HSEsol gives BaCaO2 (P63/mmc) a theoretical band gap E$_{g}$ of 4.21 eV.

DFT-HSE06 gives InAlSiS4 (I-4) a theoretical E$_{g}$ (direct) of 3.27 eV.

DD-r²SCANH with spin-orbit coupling gives ilmenite-type magnesium metastannate (R$\bar{3}$, no. 148) a bandgap difference (lowest direct − fundamental, DD-r2SCANH) of 0.21 eV.

r²SCAN+rVV10 predicts that PaON (F$\bar{4}$3m, no. 216) has a cell volume per atom of 13.0 A^3/atom.

DFT-r2SCAN gives MnTi$_{3}$N (Pm$\bar{3}$m, no. 221) a formation energy per atom of -0.89 eV per atom.

DFT-r2SCAN gives Ta3Co2Si2P (Cmcm) a crystallographic density D$_{x}$ of 11.62 g/cm3, a ΔE vs. competing phases of 84 meV per atom, a cohesive energy of the solid of 6.44 eV per atom and a density of states at the Fermi energy of 0.29 per eV per atom.

DFT-r2SCAN predicts that Fe$_{4}$KGeO$_{8}$ (P3, no. 143) has a crystallographic density D$_{x}$ of 4.47 g/cm3 and a cohesive energy of the solid of 4.97 eV per atom.

DFT-r2SCAN gives maslovite (PtBiTe) a formation energy per atom of -0.36 eV per atom.